DFT results

Calculations on O on the C site (OC) (next to 2 Hf and 4 Zr) in ordered Hf0.5Zr0.5C [P4/mmm] (6.25% O substitution) with r²SCAN yield a density of states within about 0.4 eV of the Fermi level of 0.154 states/eV per atom. With GGA-PBEsol, we obtain for Cd on the In site (CdIn) in ordered In0.25Al0.75P0.25As0.75 [Cm] (1 in every 4 substituted) a substitution energy of 1.00 eV. With GGA-PBE, we obtain for In on the Si site (InSi) (site 1 of 2) in ordered Sn0.25Ge0.25Si0.5O2 [Cmm2] (1 in every 4 substituted) a lattice constant a of 6.431 Å, a lattice constant b of 6.467 Å, a lattice constant c of 5.936 Å, a mean distance from the doped site to its 6 nearest neighbours of 2.112 Å and a change in volume per atom of 7.891 %. Calculations on an ultrathin sheet of In3AlGa2Se4Te2 with GGA-PBE (remark: doubtful) yield an electron affinity of 3.93 eV.